DFT results

Within r2SCAN, for the best-conducting or the mean polarisation, the scandium nickel germanide ScNiGe (space group Pnma, no. 62) (remark: above a zero of ε1 at 1.19 eV that is too damped to count) is found to have a lowest plasmon excitation energy (polarization-averaged or polarized along the best-conducting direction) of 16.86 eV.
the nickel tin fluoride NiSnF4 (space group C2/c, no. 15) was studied in r2SCAN+U, where its atomic volume equals 13.0 Å3/atom.
Within r2SCAN, the (312) surface of La5Pt2 (space group C2/c) is found to have a specific surface energy of 0.84 J m-2.
Within r2SCAN, PbSiO4 (space group P3_121, no. 152) is found to have a bulk modulus of 25 GPa.
Mg5SeS4 (space group R-3m) was studied in r2SCAN, where its crystal density equals 3.01 g/cm³, its energy above the lowest-energy combination of other phases equals 11 meV per atom and its cohesive energy per atom equals 3.92 eV per atom.
the nickel palladium telluride NiPdTe (space group Pnma, no. 62) was studied in r2SCAN+rVV10, where its formation enthalpy equals -0.24 eV per atom.
Within r2SCAN, the (210) facet of cubic V3Si is found to have a specific surface energy of 2.55 J m-2.
Within r2SCAN, the (102) surface of W2C (space group Pbcn) is found to have a specific surface energy of 2.72 J m-2.